According to HSE06, Y2ScGaN4 (Pmm2) (on the lattice of Y2ScInN4) has a mean nearest-neighbour (NN) spacing of 2.293 angstrom and a Ga-site bond length averaged over the 6 nearest neighbours of 2.313 angstrom. According to PET-OMat-S (machine-learned potential), Nb3Al4 (I4/mmm) has a lowest ω_opt(Γ) (< 0 if imaginary) of 93.31 cm⁻¹. According to r2SCAN, Ti3ZrBi2P2 (P3m1) has a mean density of states in a window of roughly ±0.2 eV centred on E_F of 0.366 states/eV per atom, a G_H of 67.11 GPa, a Young's modulus (Voigt–Reuss–Hill average) of 167.6 GPa, a second-order elastic constant C11 of 177.8 GPa, a second-order elastic constant C12 of 69.35 GPa and a second-order elastic constant C13 of 81.10 GPa. At the HSE06 level, Zr7Ni6 (R-3m) shows a mean density of states in a window of roughly ±0.4 eV centred on E_F of 0.766 states/eV per atom.